triclinic NaMnCm₃Ti₃O₁₂ [P1] by r2SCAN+U -> mean atomic volume 11.9 Å3/atom